[TASK] •C≡Si3 defect near the interface of SiO2 on polar-face 4H-SiC in model 3, at a depth of 0.9 Å in 4H-SiC, measured from interface 2 between its C face (000-1) and SiO2 (remark: one site in one model; one charge is only metastable; the same calculation in HSE06 failed its lab check): trap energy E_T − E_V for the +1/0 transition, with E_V of 4H-SiC = -0.34 eV